At the r²SCAN level, the (104) surface of Ru₄Nb₃Ta [P4/mmm, tetragonal] (top layer 2 Ru, then TaNb₃) shows a tensile surface stress τ averaged over in-plane directions of 3.6 N/m. According to r²SCAN, the (101̄1) surface of MAX-phase AlTi₂N (top layer a half-occupied layer of N, then Al) has a tensile surface stress τ averaged over in-plane directions of 1.0 N/m. According to r²SCAN, the (0001) surface of NbAs [P6̄m2, hexagonal] (top layer a half-occupied layer of As, then Nb) has a tensile surface stress τ averaged over in-plane directions of 3.0 N/m. According to r²SCAN, the (010) surface of V₃Ga₂O₈ [Cmce, orthorhombic] (top layer O, then V) has a tensile surface stress τ averaged over in-plane directions of -2.5 N/m.